Computed values

With SOGGA, we obtain for Nb4Rh4Sn3Sb [P-43m, no. 215] a ΔHf of -0.48 eV per atom. With DFT-r2SCAN, we obtain for BeZn2CdTe4 [P-42m] a ΔHf of -0.51 eV per atom. Calculations on K5CuSb2 [R-3m, no. 166] with DFT-PBEsol yield a ΔHf of -0.35 eV per atom. Calculations on SrLaAg2Si2 [P-3m1, no. 164] with DFT-PBEsol yield a ΔHf of -0.49 eV per atom.